Crystal, Symmetry, Theory, Average electron effective mass [m₀]
Sc2AgAsSe2, #119, optB88-vdW, 1.23